[r²SCAN shifted to the HSE06 gap] trigonal GdSmO2S in P3m1 (remark: 4f levels left out): onset of direct absorption at 1 per μm = 4.60 eV, computed onset above band gap = 0.57 eV, onset of direct absorption at 10 per μm = 5.08 eV, direct absorption at 589 nm = 0.00 per μm, efficiency of an ideal solar cell 0.5 μm thick by direct absorption = 0.0 %
[DFT-r2SCAN] monoclinic Sn4Co4La3 in C2/m, Sn-119 Moessbauer spectrometry: mean isomer shift against CaSnO3 or SnO2 = 1.74 mm/s
[r²SCAN+rVV10 shifted to the HSE06 gap] monoclinic SeBrCl3 in Cc: refractive index at 589 nm (along b) = 2.43, refractive index at 589 nm (at 15° from a) = 2.47, refractive index at 589 nm (at 19° from c) = 2.60
[r²SCAN+rVV10] C12H8Cl2FeN4 in P21/c: mean Bader basin volume (Fe) = 10.0 Å³, mean Bader basin volume (C) = 10.2 Å³, mean Bader basin volume (N) = 17.5 Å³, mean Bader basin volume (H) = 5.9 Å³, mean Bader basin volume (Cl) = 28.4 Å³
[DFT-r2SCAN] tetragonal Al2NbTi in I-4m2: nearest neighbours (Nb–Al) = 2.74 Å, nearest neighbours (Ti–Al) = 2.74 Å
[DFT-r2SCAN] Ti3Pd5 in P4/mmm: colour CIELAB (L*) = 76, colour CIELAB (a*) = -3, colour CIELAB (b*) = 1, colour CIELAB (C*) = 3
[DFT-r2SCAN] orthorhombic Pt2Mg4LaCa in Amm2: elastic constant (C44) = 27.7 GPa, elastic constant (C55) = 26.8 GPa, elastic constant (C66) = 43.7 GPa
[r²SCAN+rVV10 shifted to the HSE06 gap] orthorhombic CrSCl in Pmmn: refractive index at long wavelengths = 2.61, electronic permittivity = 6.81, refractive index at 589 nm = 3.24, birefringence at long wavelengths = 0.647, birefringence at 589 nm = 1.820, onset of direct absorption at 1 per μm = 1.88 eV